Computed values

At the r2SCAN+rVV10//rev-vdW-DF2 level, the reaction CH3C(CH)CH3* → CH3C(C)CH3* + H* on Ru(10-11) (remark: not checked against measurements) shows a surface reaction energy ΔE, each adsorbate in its own cell of -0.62 eV. According to RPBE//rev-vdW-DF2, the reaction of adsorbed N,N'-dimethylacetamidinate with adsorbed HCOOH to give adsorbed N,N'-dimethylacetamidine and adsorbed HCOO on Cu(111) (HMe-amd: N,N'-dimethylacetamidine, Me-amd: N,N'-dimethylacetamidinate) (remark: not checked against measurements) has a surface reaction energy ΔE, each adsorbate in its own cell of -0.42 eV. At the rev-vdW-DF2 level, the step in which adsorbed Rh(CH3)Cl2 and adsorbed H react to give adsorbed RhCl2 and adsorbed CH4 on Rh(111) (remark: this method puts whole depositions too far uphill) shows a surface reaction energy ΔE, each adsorbate in its own cell of -0.15 eV. According to RPBE//rev-vdW-DF2, the reaction SiBrI* → SiI* + Br* on Si-terminated hexagonal MoSi2(10-11) (remark: not checked against measurements; the surface itself rearranges) has a surface reaction energy ΔE, each adsorbate in its own cell of -0.51 eV. At the rev-vdW-DF2 level, the surface reaction TiF4* + AlH2* → AlH2F* + TiF3* on the Al-terminated γ-TiAl(110) surface (remark: this method puts whole depositions too far uphill; a bond is so stretched that an adsorbate may be little more than its pieces) shows a surface reaction energy ΔE, each adsorbate in its own cell of 0.37 eV. At the r2SCAN+rVV10//rev-vdW-DF2 level, Zn(C2H5)* + MoO2F2* → Zn(C2H5)F* + MoO2F* on Mo(110) (remark: this method puts whole depositions too far uphill) shows a surface reaction energy ΔE, each adsorbate in its own cell of 0.04 eV. According to ωB97M-V//r2SCAN+rVV10, the reaction Si-H* + PH3 → Si-PH2* + H2 on (110) face of silicon in which every outermost atom carries one hydrogen atom (surface cell area 1.25 nm²) (remark: not checked against measurements) has a ΔE_rxn (separated reactants → adsorbed products) of -0.15 eV, a ΔE, separated reactants → separated products of -0.10 eV and a byproduct desorption energy, E_des of 0.04 eV. According to r2SCAN+rVV10//rev-vdW-DF2, the formation of Al(CH3CH(CH2)CH3)2* and Me-amd* from Al(CH3CH(CH2)CH3)2(Me-amd)* on a NiAl(110) slab terminated by aluminum and nickel (Me-amd: N,N'-dimethylacetamidinate) (remark: this method puts whole depositions too far uphill) has a surface reaction energy ΔE, each adsorbate in its own cell of -0.05 eV. At the r2SCAN+rVV10 level, the etch step *WOCl2 + *Cl → WOCl3(g) (the W is an adatom, and takes Cl from the terrace) on W(110) with 5.3 Cl per nm² on its terrace (1.13 nm² cell) (remark: not checked against measurements; the open-shell product is less sure) shows a ΔEr for forming the separated products of 5.15 eV, a reaction energy of the product desorption step of 4.71 eV and a desorption energy of the gaseous product from its lowest adsorbed form found of 5.04 eV. At the rev-vdW-DF2//r2SCAN+rVV10 level, the reaction HfCp(NMe2)3 → C11H22HfN3* + H* (by C-H scission; HfCp(NMe2)3 = (cyclopentadienyl)tris(dimethylamido)hafnium) on clean cobalt (0001) surface (surface cell area 0.84 nm²) (remark: not checked against measurements) shows a ΔE_rxn (separated reactants → adsorbed products) of -1.42 eV. According to rev-vdW-DF2//r2SCAN+rVV10, the etch step (*N)2SiF2 + HCl(g) → (*N)SiClF2 + *NH (HCl breaking the Si-N back bond; once the site has reacted with 1 HF) on amorphous Si3N4 with 4.3 NH2 and 4.3 NH per nm² (at the Si that starts bonded to F at 1.59, F at 1.61, N at 1.73 and N at 1.75 Å, whose 1.73 Å bond breaks, 1.16 nm² cell) (remark: not checked against measurements; one patch of a glass that a learned potential made; one site of one small amorphous model; other bonds change too; the surface is metastable, as it has a lower form) has a reaction energy ΔE at the best site identified (product minus isolated reactants) of -0.79 eV. At the r2SCAN+rVV10//rev-vdW-DF2 level, the elementary step RhH(PF3)2* + H* → Rh(PF3)2* + H2* on Al/Rh-terminated RhAl(110) (remark: this method puts whole depositions too far uphill) shows a surface reaction energy ΔE, each adsorbate in its own cell of 0.22 eV. According to optB88-vdW//rev-vdW-DF2, the reaction CH* → C* + H* on Si-terminated C54-TiSi2(111) (remark: not checked against measurements; the surface itself rearranges) has a surface reaction energy ΔE, each adsorbate in its own cell of 0.12 eV. At the r2SCAN on r2SCAN+rVV10 geometries level, the reaction Si-O + HCl → Si-Cl + H-O of one molecule with one Si-O bond in organosilicate glass (SiCOH) with two methyl groups to three Si (modelled as Si27C18O45H54) (mean over 3 typical bonds) (remark: the same calculation in r2SCAN+rVV10 missed its lab check on reaction energies; the glass is a bond-switching model) shows an energy of the product minus that of the free molecule plus the empty glass of 0.70 eV. According to RPBE//rev-vdW-DF2, the conversion of adsorbed Al(C2H5)3Cl and adsorbed Ta(CH3)3Cl into adsorbed Ta(C2H5)(CH3)3Cl and adsorbed Al(C2H5)2Cl on Al-terminated Al3Ta(110) (remark: this method puts whole depositions too far uphill) has a surface reaction energy ΔE, each adsorbate in its own cell of 0.87 eV. At the r2SCAN+rVV10 level, the reaction Ta-O + NH3 → Ta-NH2 + H-O of one molecule with one Ta-O bond in Ta2O5 glass (scission of a representative 2.07 Å bond, with 6 O around the attacked tantalum and 3 Ta around the leaving oxygen, whose other bonds lie 106° and 106° from it) (remark: this method missed its lab check on reaction energies; a learned potential made the glass; other bonds change too; the search is unsure in glasses with a metal; the attacked bond doesn't fully break) shows an energy of the product minus that of the free molecule plus the empty glass of 1.46 eV. According to r2SCAN+rVV10//rev-vdW-DF2, the transformation of surface-bound Ti(NH)Cl3 into surface-bound Ti(HCl)NCl2 on the nitrogen/titanium-terminated (100) face of TiN (remark: this method puts whole depositions too far uphill; a bond is so stretched that an adsorbate may be little more than its pieces) has a surface reaction energy ΔE, each adsorbate in its own cell of 2.46 eV. At the HSE06-D3(BJ)//r2SCAN+rVV10 level, the reaction O-SiH(NMe2)2* + NH2 → O-SiH(NMe2)(NMeCH2)* + NH3 (hydrogen abstraction by a radical; following O-H* + SiH(NMe2)3 → O-SiH(NMe2)2* + HNMe2; the grafted Si is bonded to one O of the surface) on α-cristobalite SiO2(101) at a hydroxyl coverage of 4.9 nm⁻² (one OH per silanol Si) (cell area 1.63 nm²) (remark: not checked against measurements) shows an E(separated products) − E(separated reactants) of -0.70 eV, an energy change on going from infinitely separated reactants to surface-bound products, before any desorb of -0.87 eV and an energy cost of releasing the product molecule from the surface into the gas phase of 0.17 eV. At the RPBE//r2SCAN+rVV10 level, the reaction H* + H* → H2(g) (recombinative desorption) at the two atoms of the upper terrace's last dimer (Ge-H and Ge-H) on H-covered Si(001)-2×1 with rebonded SB steps (4.73 nm² cell) (remark: not checked against measurements) shows a ΔE to the non-interacting products (reaction energy) of 1.00 eV, a reaction energy, final state = products on the surface before desorption of 1.01 eV and an E_des (product) of -0.01 eV. At the optB88-vdW//rev-vdW-DF2 level, the reaction (EtCp)* → cyclo[C(CHCH3)CHCHCHCH]* + H* on Ni-terminated δ-Ni2Si(100) (axes b < a < c) (remark: not checked against measurements) shows a surface reaction energy ΔE, each adsorbate in its own cell of 0.04 eV. At the RPBE//rev-vdW-DF2 level, bond cleavage in CH3C(CH)CH3* yielding CH3C(C)CH3* and H* on the Mo/N-terminated (001) facet of β-phase Mo2N (remark: not checked against measurements) shows a surface reaction energy ΔE, each adsorbate in its own cell of -0.50 eV. According to r2SCAN+rVV10//rev-vdW-DF2, the dissociation of adsorbed SiFCH3 into adsorbed CH3 and adsorbed SiF on the Ru/Si-terminated (110) surface of CsCl-type RuSi (remark: not checked against measurements) has a surface reaction energy ΔE, each adsorbate in its own cell of 0.82 eV. According to optB88-vdW//rev-vdW-DF2, the reaction CH2NH2* → CH2NH* + H* on Al-terminated Al3Ti(110) (remark: not checked against measurements) has a surface reaction energy ΔE, each adsorbate in its own cell of 0.10 eV. According to optB88-vdW//rev-vdW-DF2, decomposition of adsorbed COOH to adsorbed CO and adsorbed OH on Co/Si-terminated CoSi2(110) (remark: not checked against measurements) has a surface reaction energy ΔE, each adsorbate in its own cell of -1.19 eV. At the optB88-vdW//rev-vdW-DF2 level, Pt(PF3)3* → Pt(PF3)2* + PF3* over the Si-terminated (011) facet of PtSi (b < a < c) (remark: this method puts whole depositions too far uphill) shows a surface reaction energy ΔE, each adsorbate in its own cell of -0.27 eV. According to RPBE//r2SCAN+rVV10, the ligand transfer F* + AlCl(CH3)2 → CH3* + AlFCl(CH3), which hands CH3 to a top Al atom (originally bonded to 4 F and 2 O) on glassy AlOF (1.39 nm² supercell) (remark: not checked against measurements; one site of one small amorphous model; the starting site has a lower form) has an E_rxn, isolated reactants to isolated products of 0.62 eV, an E(adsorbed products) − E(separated reactants) of -0.32 eV and a reaction energy of the product desorption step of 0.94 eV. According to rev-vdW-DF2//r2SCAN+rVV10, the reaction P (second layer) + Si (top layer) → P (top layer) + Si (second layer) (direct exchange between the top two layers; the two bonded atoms swap places directly, with no adatom or vacancy to help) on clean Si(001)-2×1 (2.36 nm² cell) (remark: not checked against measurements; a bare dimer is flat rather than buckled in some state; a structure isn't fully relaxed) has a ΔrE of -0.37 eV.